Computed values

tBuNH2 adsorbed on Ir(111), with a quarter layer of O in fcc hollows (2×2), coverage 0.98 per nm², intact | r²SCAN+rVV10 (remark: not checked against measurements) | adsorption energy (negative if bound): -1.90 eV
MgAg2Cd (Fm-3m) | r²SCAN with spin–orbit coupling + Boltzmann transport (remark: the same calculation in r2SCAN missed its lab check) | λ_mfp at 295 K, from ρλ/ρe-ph: 20.9 nm | current-weighted mean electron scattering length λ_mfp at 295 K: 21.9 nm
tetragonal (P42/nmc) ZrO2 doped with 12.5 cation% Ge clustered on neighboring cation sites, stress-free, Zr28Ge4O64 cell | PBEsol (remark: not checked against measurements) | pseudocubic short-axis length: 5.035 Å | intermediate edge length of the pseudocubic cell: 5.042 Å | max(apc, bpc, cpc): 5.199 Å
clean copper (111) surface, reaction Ru(tmm)(CO)3 → Ru(tmm)(CO)2* + CO* (Ru(tmm)(CO)3 = tricarbonyl(trimethylenemethane)ruthenium) at a full inhibitor layer of ethanol (bound by EtOH → C2H5O* + ½ H2; 4.7 per nm²), 1.48 nm² cell, gas at 10 Pa | transition-state theory on rev-vdW-DF2//r²SCAN+rVV10 (remark: not checked against measurements; the inhibitors move aside, over an unknown barrier; the product can fall back, so it assumes a further step that takes 1 s; the top may be a constrained point on the way into the layer; with estimated vibrations) | lg(r_net / s⁻¹) per site, competing pathways excluded, T = 150 °C: -22.5 | lg(r_net / s⁻¹) per site, competing pathways excluded, T = 250 °C: -20.8 | lg(r_net / s⁻¹) per site, competing pathways excluded, T = 350 °C: -19.5
bare Mo(110), reaction Mo(PhEt)2 → C16H19Mo* + H* (by C-H scission; Mo(PhEt)2 = bis(ethylbenzene)molybdenum) at a full inhibitor layer of pyridine (bound by pyridine → C5H4N* + ½ H2; 4.6 per nm²), less one molecule per cell,, 1.54 nm² cell, gas at 10 Pa | transition-state theory on r²SCAN+rVV10 (remark: not checked against measurements; a spectator ligand has slipped on or left its metal; a structure isn't fully relaxed; assumes that the H is carried off; with estimated vibrations) | lg(r_net / s⁻¹) per site, competing pathways excluded, T = 150 °C: -13.0 | lg(r_net / s⁻¹) per site, competing pathways excluded, T = 250 °C: -10.9 | lg(r_net / s⁻¹) per site, competing pathways excluded, T = 350 °C: -9.5
(0001) surface of wurtzite CoO bearing 5.7 bridging OH groups per square nanometre, representing cobalt native oxide, reaction [C5H7O2]* + MoCl5 → Cl* + [C5H7O2]MoCl4* at a full inhibitor layer of acetylacetone (enol) (bound by Hacac + OH* → C5H7O2* + H2O; 2.8 per nm²), less one molecule per cell,, 1.40 nm² cell, gas at 10 Pa | transition-state theory on rev-vdW-DF2//r²SCAN+rVV10 (remark: not checked against measurements; its electronic state is in doubt; this method nearly closes the oxide's gap; with estimated vibrations) | log10 of the forward turnover frequency in s⁻¹ at 400 °C, neglecting the reverse reaction: 4.0
clean RuAl(110) surface, surface Ru atom (bonded to H, 6 Al and 4 Ru, and to C of the adsorbate; 0.1 Å above the adsorbate-free surface's top heavy atom) beside reacted SiMe3Cl (split into C2H6Si (on Ru), CH3 (on Ru) and Cl (on Al and Ru)), coverage 1.00 per nm² | r²SCAN ΔSCF on r²SCAN+rVV10 geometries (remark: its lab check passed, but had no case like this; other products may be lower) | ΔBE(Ru 3d5/2) vs. the substrate peak: 0.12 eV | initial-state contribution to the Ru 3d5/2 core-level shift relative to the substrate peak: 0.21 eV | final-state contribution to the Ru 3d5/2 core-level shift relative to the substrate peak: -0.09 eV
an isolated pair of neutral He and In atoms, lowest electronic state found, positive if the In end is positive | scalar-relativistic r²SCAN | electric dipole moment at an internuclear distance of 0.7 Å: -2.49 D | electric dipole moment at an internuclear distance of 0.8 Å: -3.13 D | electric dipole moment at an internuclear distance of 0.9 Å: -3.33 D | electric dipole moment at an internuclear distance of 1 Å: -3.23 D | electric dipole moment at an internuclear distance of 1.1 Å: -3.03 D | electric dipole moment at an internuclear distance of 1.2 Å: -2.80 D
amorphous InGaZnO4 (cooled at 3 K/ps), Zn atom (neighbours O at 1.90, 1.93 and 2.04 Å; H at 1.71 Å; nearest metal Zn at 2.79 Å; 1.71 Å from the defect) at interstitial H (charge 0; as H on metal; nearest metals Zn at 1.7 Å, Zn at 1.7 Å, Ga at 2.8 Å, In at 3.1 Å and In at 3.2 Å) | r²SCAN (remark: a learned potential made the glass; the structure isn't a minimum in HSE06; the isotropic part lacks core polarization; this form is never the stable one in HSE06) | isotropic part of the ⁶⁷Zn hyperfine interaction: 1.1 MHz | ⁶⁷Zn hyperfine principal value (smallest in magnitude): -0.9 MHz | principal ⁶⁷Zn HFCC (middle in magnitude): -11.3 MHz | principal ⁶⁷Zn hyperfine coupling constant of largest magnitude: 15.4 MHz
clean ruthenium (0001) surface, reaction [C6H15O3Si]* + Hf(MeCp)2Me(OMe) → Me* + [C6H15O3Si]Hf(MeCp)2(OMe)* (Hf(MeCp)2Me(OMe) = methoxo(methyl)bis(methylcyclopentadienyl)hafnium) at a full inhibitor layer of trimethoxy(propyl)silane (bound by Si(nPr)(OMe)3 → SiC6H15O3* + ½ H2; 1.9 per nm²), 1.57 nm² cell | rev-vdW-DF2//r²SCAN+rVV10 (remark: not checked against measurements) | apparent activation energy relative to the separated reactants: 1.59 eV | ETS − EIS, with the adsorbed state as initial state (IS): 2.27 eV | ΔE, separated reactants → adsorbed products: 0.29 eV
interstitial F in amorphous In-Ga-Zn-O with an In:Ga:Zn atomic ratio of 3:1:2, at a site where it rests at charge -1 as a fluoride ion, with F bonded to Zn at 2.01 Å, Zn at 2.17 Å, Fermi level at the conduction band minimum, against ½F2 | HSE06 (relaxed in HSE06) (remark: a learned potential made the glass; not checked against measurements; one site in one model) | defect formation energy, q = -1: -2.88 eV
gas-phase dissociative ionization e⁻ + RuCp(dmpd) → Ru(dmpd)⁺ + Cp + 2 e⁻, dmpd: 2,4-dimethylpentadienyl | PBE0-D3(BJ)//ωB97X-D3(BJ) (remark: not checked against measurements) | minimum energy thermochemically required for the reaction at 0 K: 10.80 eV
Ru(0001) surface covered by disordered RuO2 with 3.8 OH/nm² (Ru native-oxide model), reaction Hacac → acac* + H* (by O-H scission; Hacac = acetylacetone (enol)), 1.57 nm² cell | optB88-vdW//r²SCAN+rVV10 (remark: r2SCAN+rVV10 missed its lab check on barriers; a lower path may exist; its electronic state is in doubt; one patch of a glass that a learned potential made) | ETS − EIS, with the adsorbed state as initial state (IS): 0.49 eV | apparent activation energy relative to the separated reactants: -0.72 eV
HCl on the fully Si–OH terminated 4H-SiC(0001) surface, coverage 1.02 per nm², intact | RPBE-D3//r²SCAN+rVV10 (remark: not checked against measurements; an idealized termination) | adsorption energy (negative if bound): -0.29 eV
hexagonal CaZn5 (#191) | r²SCAN | length of lattice vector a: 5.316 Å | lattice parameter c: 4.175 Å; vs measured: a = 5.39, c = 4.22 Å (D2d)
gaseous CH3CHNH, 10 Pa in 100 Pa of N2 | unimolecular rate theory on ωB97M-V//PBE0-D3(BJ) (remark: this method missed its lab check on main-group rates; faster routes may be missing) | decadic logarithm of the maximum total rate coefficient for single-step unimolecular decomposition in s⁻¹ at 100 °C: -35.6 | decadic logarithm of the maximum total rate coefficient for single-step unimolecular decomposition in s⁻¹ at 200 °C: -24.5 | decadic logarithm of the maximum total rate coefficient for single-step unimolecular decomposition in s⁻¹ at 300 °C: -17.3 | decadic logarithm of the maximum total rate coefficient for single-step unimolecular decomposition in s⁻¹ at 400 °C: -12.3 | lower bound on the temperature at which the total one-step unimolecular decomposition rate reaches 0.01 s⁻¹: 800 °C